Simulation summary

Within DFT-HSE06, the (11-20) surface of Y3ScC2Se2 in P3m1 (9.1 Å film) is found to have a calculated minimum direct band gap of 0.996 eV.

Within DFT-r2SCAN, a neutral Si-on-Ni antisite (next to 10 Ni and 2 Si) in Ni8Si in I4/mmm (27-atom cell) is found to have an average outward breathing displacement of the defect's nearest neighbours of -0.014 Å and a greatest distance moved by any host atom of 0.167 Å.